Simulation summary

## In2CS in I-42d
WC results
CBM effective mass: 0.06 mₑ

## RhNi3Al4 in P4/mmm
r2SCAN results
V/N: 12.2 Å³ per atom